With DFT-r2SCAN, we obtain for the (1 0 0) face of orthorhombic Mg2SSe (space group Pmmn, #59) (7.5 Å film) a mean nearest-neighbor separation of 2.466 angstrom, a height difference between the highest and lowest nuclei in the film of 6.049 angstrom and a separation of the closest pair of atoms of 2.418 angstrom.

Calculations on tetragonal titanium vanadium nitride (TiVN2) (space group P4/mmm, #123) with SCAN yield an average volume per atom of 9 Å³ per atom.

Calculations on Zn substituting for Ag (4-fold site) in YAg6Al4 (space group P-6m2) (1 in 18) with DFT-r2SCAN yield a cell length a of 7.350 angstrom, a lattice parameter c of 4.230 angstrom, a mean dopant-site bond length (CN = 4) of 2.616 angstrom and a change in cell volume per atom of -0.504 %.

With MACE-MPA-0 (machine-learned potential), we obtain for a neutral Sb vacancy (8-fold site) in Zr3Pt4Sb4 (space group I-42m) (33-atom cell, from the pure elements) a formation energy of 3.4 eV.

With DFT-HSE06, we obtain for a germanium-on-antimony substitution in tetragonal Al2PSb (space group I-42d, #122) (1 in 10) a computed width of the largest electronic gap close to E_F of 1.651 eV and a computed HOMO-LUMO gap of 0.000 eV.

Calculations on TiAu5Zn4 (space group P4/mmm) with DFT-PBEsol yield a computed VBM–CBM gap of 0.0 eV.

Calculations on Al substituting for Ti in ilmenite NiTiO3 (space group R-3) (1 in 8) with r²SCAN+rVV10 (remark: not the ground state) yield a net magnetic moment of the simulation cell (spin only) of 15 μB and a maximum atom-resolved spin moment of 1.630 μB.

With r²SCAN+SOC, we obtain for the (1 0 0) face of monoclinic W2GeSi3 (space group P2_1/m, #11) (9.1 Å film) a computed VBM–CBM gap of 0.0 eV.

Calculations on In substituting for Si in KLaSiSe4 (space group P21) (1 in 4) with DFT-HSE06 yield a computed width of the largest electronic gap close to E_F of 2.424 eV and a computed HOMO-LUMO gap of 0.000 eV.

With PBEsol+SOC, we obtain for a nickel-on-copper substitution in chalcopyrite CuInSe2 (25% Ni) a net magnetic moment of the simulation cell (spin only) of 1.035 μB, a maximum atom-resolved spin moment of 0.691 μB and a largest absolute orbital contribution to an atom's magnetic moment of 0.132 μB.

With mBEEF, we obtain for the (110) surface of CaYAuSn (space group F-43m) (7.8 Å film) (remark: doubtful) an average DOS within approximately ±0.2 eV of the Fermi level of 0.366 states/eV per atom.

With PBEsol+DMFT, we obtain for cubic Sc-Mn-Fe compound ScMnFe4 (space group F-43m, #216) a maximum PM-phase persistent d-shell moment of 3.715 μB and a maximum equal-time d-shell moment of 3.838 μB.